We ran harmonic transition-state theory on RPBE//rev-vdW-DF2 on the reaction RuCl2(CO)3* + H* → RuCl(CO)3* + HCl* on Ru/Si-terminated CsCl-type RuSi(110) and found that its base-10 logarithm of the per-site forward rate constant in s⁻¹ at 200 °C and unit coverages is 4.5, its base-10 logarithm of the per-site forward rate constant in s⁻¹ at 300 °C and unit coverages is 6.1, its base-10 logarithm of the per-site forward rate constant in s⁻¹ at 400 °C and unit coverages is 7.2 and its log10(k_rev/s⁻¹) at 300 °C, per site at unit coverages is 8.5. When PF2O* → PFO* + F* on Rh(211) is calculated with harmonic transition-state theory on r2SCAN+rVV10//rev-vdW-DF2 (remark: the same calculation in rev-vdW-DF2 missed its lab check on barriers; the slab's lower magnetic state isn't used), the log10 of the forward rate constant in s⁻¹ at 200 °C is 3.8, the log10 of the forward rate constant in s⁻¹ at 300 °C is 5.4, the log10 of the forward rate constant in s⁻¹ at 400 °C is 6.5 and the log10(k_rev/s⁻¹) at 300 °C, per site at unit coverages is 3.8. We ran harmonic transition-state theory on RPBE//rev-vdW-DF2 on the elementary step Ni(CH3N(CH2)CH2CH2N(CH3)CH3)(ads) → Ni(ads) + CH3N(CH2)CH2CH2N(CH3)CH3(ads) on the mixed Ni/Si-terminated NiSi(111) surface (remark: the surface itself rearranges) and found that its log10 of the forward rate constant in s⁻¹ at 200 °C is 2.3, its log10 of the forward rate constant in s⁻¹ at 300 °C is 4.1 and its log10 of the forward rate constant in s⁻¹ at 400 °C is 5.4. We ran harmonic transition-state theory on optB88-vdW//rev-vdW-DF2 on the decomposition of adsorbed SiIN(C(CH3)(NCH3))(CH3) to adsorbed SiN(C(CH3)(NCH3))(CH3) and an adsorbed iodine atom on the silicon-terminated (111) surface of CoSi2 (remark: the same calculation in rev-vdW-DF2 missed its lab check on barriers) and found that its log10 of the forward rate constant in s⁻¹ at 200 °C is 4.8, its log10 of the forward rate constant in s⁻¹ at 300 °C is 6.3, its log10 of the forward rate constant in s⁻¹ at 400 °C is 7.3 and its log10(k_rev/s⁻¹) at 300 °C, per site at unit coverages is 4.0. We ran harmonic transition-state theory on r2SCAN+rVV10//rev-vdW-DF2 on the reaction RuCp2* + O* → Ru(Cp)* + cyclo[CH(O)CHCHCHCH]* on Ru(10-11) (remark: the same calculation in rev-vdW-DF2 missed its lab check on barriers; the path may rise further; only an estimate, as no saddle converged) and found that its base-10 logarithm of the per-site forward rate constant in s⁻¹ at 200 °C and unit coverages is 0.5, its base-10 logarithm of the per-site forward rate constant in s⁻¹ at 300 °C and unit coverages is 2.5, its base-10 logarithm of the per-site forward rate constant in s⁻¹ at 400 °C and unit coverages is 4.0 and its log10(k_rev/s⁻¹) at 300 °C, per site at unit coverages is -13.1. When c-[C(CC)CHCH(O)CHCHCH]* + O* → c-[C(CC)CCH(O)CHCHCH]* + OH* on Mo(111) is calculated with harmonic transition-state theory on r2SCAN+rVV10//rev-vdW-DF2 (remark: the same calculation in rev-vdW-DF2 missed its lab check on barriers), the base-10 logarithm of the per-site forward rate constant in s⁻¹ at 200 °C and unit coverages is -3.8, the base-10 logarithm of the per-site forward rate constant in s⁻¹ at 300 °C and unit coverages is -0.9, the base-10 logarithm of the per-site forward rate constant in s⁻¹ at 400 °C and unit coverages is 1.2 and the log10(k_rev/s⁻¹) at 300 °C, per site at unit coverages is 1.4. When decomposition of adsorbed COH to adsorbed OH and adsorbed atomic carbon on Si-terminated Mo5Si3(110) is calculated with harmonic transition-state theory on rev-vdW-DF2 (remark: this method missed its lab check on barriers), the log10 of the forward rate constant in s⁻¹ at 200 °C is 0.2, the log10 of the forward rate constant in s⁻¹ at 300 °C is 2.3, the log10 of the forward rate constant in s⁻¹ at 400 °C is 3.9 and the log10(k_rev/s⁻¹) at 300 °C, per site at unit coverages is 0.3. We ran harmonic transition-state theory on RPBE//rev-vdW-DF2 on surface decomposition of SiH2* to SiH* + H* on the Si termination of TiSi2(111) in the C54 phase (remark: the surface itself rearranges) and found that its log10 of the forward rate constant in s⁻¹ at 200 °C is 7.3, its log10 of the forward rate constant in s⁻¹ at 300 °C is 8.2, its log10 of the forward rate constant in s⁻¹ at 400 °C is 8.9 and its log10(k_rev/s⁻¹) at 300 °C, per site at unit coverages is 9.0.